Crystal & Space group & System & Method & Remark & Result \\
\hline
ordered Hf$_{0.5}$Ti$_{0.5}$S$_2$ & P$\bar{3}$m1 & (0001)-plane biaxial strain: -1% & PET-OMat-S+D3(BJ) (machine-learned potential) & without LO-TO splitting & highest-frequency Γ mode without LO–TO splitting 365 cm⁻¹ \\
Hf$_2$SnSiO$_8$ & Cmm2 & +1.5% (010) biaxial strain, out-of-plane dimension fixed & DFT (PBE) & - & effective mass of electrons 0.41 m0 \\